{"formula": "HfZrO₄", "sg": "Cmmm, orthorhombic", "case": "substitutional tantalum on the zirconium site (Ta_Zr)", "xc": "DD-RSH-CAM", "remark": "this charge state isn't settled", "shortest Ta–O bond length, q = +1 [Å]": 1.98, "displacement of Ta from the lattice site in charge state +1 [Å]": 0.01, "shortest Ta–O bond length, q = 0 [Å]": 2.02, "displacement of Ta from the lattice site in charge state 0 [Å]": 0.00, "shortest Ta–O bond length, q = -1 [Å]": 2.12, "displacement of Ta from the lattice site in charge state -1 [Å]": 0.00}